cubic GaSb (110)/tetragonal InGaSb₂ (100) [zincblende (110)] stack; r²SCAN+rVV10 with HSE06 band edges (remark: not checked against measurements); valence band lineup (GaSb measured from InGaSb₂): -0.08 eV; conduction band lineup (GaSb measured from InGaSb₂): 0.42 eV
β-(AlₓGa₁₋ₓ)₂O₃ (x = 0.625)/β-(AlₓGa₁₋ₓ)₂O₃ (x = 0.375) heterojunction, pseudomorphic on β-Al₁.₂₅Ga₀.₇₅O₃(010); a dielectric-dependent hybrid with spin–orbit coupling; conduction band lineup (β-Al₀.₇₅Ga₁.₂₅O₃ measured from β-Al₁.₂₅Ga₀.₇₅O₃): -0.563 eV; calculated energy gap of β-Al₁.₂₅Ga₀.₇₅O₃: 6.737 eV; calculated energy gap of β-Al₀.₇₅Ga₁.₂₅O₃: 6.104 eV
orthorhombic TiSi (110)/monoclinic Al₂Ge₂O₇ (100) interface; r²SCAN+rVV10; minimum atom–atom distance between film and substrate: 1.67 Å; potential step due to the interface dipole: -1.15 eV
largely disordered AlHf gate on HfO₂, interfacial oxygen 2 nm⁻²; r2SCAN meta-GGA (remark: a learned potential made the glass); metal work function after separation from the dielectric: 3.867 eV; unrelaxed W_sep: 3.267 J m⁻²
trigonal CaZn₂P₂ (0001)/orthorhombic BaTiO₃ (100) stack; r²SCAN+rVV10 with HSE06 band edges; valence band lineup (CaZn₂P₂ measured from BaTiO₃): 3.05 eV; conduction band lineup (CaZn₂P₂ measured from BaTiO₃): 1.03 eV
La₀.₅Sc₀.₅O₁.₂₉N₀.₁₄/GaN insulator-semiconductor interface; r²SCAN with hybrid band edges (remark: a learned potential made the glass; this method failed a lab check: barrier for electrons); conduction band offset (CBO, La₀.₅Sc₀.₅O₁.₂₉N₀.₁₄ relative to GaN): 1.659 eV
N_Si at the NiSi₂(001)/Si(001) interface, 1.69×10¹⁴ cm⁻²; r2SCAN meta-GGA (remark: another sort of site lies lower; a nearly equal site gives another shift; an idealized interface; this method failed its lab check); n-type Schottky barrier height: 0.29 eV; hole Schottky barrier height: 0.49 eV
amorphous B0.5La0.5O0.91N0.39 on GaN; r²SCAN with hybrid band edges (remark: a learned potential made the glass); valence band offset (VBO, barrier for holes): 0.059 eV